| compound | case | method | remark | isotropic ⁹¹Zr hyperfine coupling a [MHz] |
|---|---|---|---|---|
| monoclinic zirconium dioxide | pair made of a N substitutional on O and an Y substitutional on Zr, charge +3, spin 1/2, on the O site with 3 Zr at a mean 2.09 Å, about C1 symmetry, nucleus: Zr with 7 O at 2.02 to 2.31 Å and 1 N at 2.62 Å, 2.62 Å from the atom with the most spin | DD-PBE0 on HSE06 geometries | the isotropic part is numerically unsure by about 3 MHz; the isotropic part lacks core polarization | -10.5 |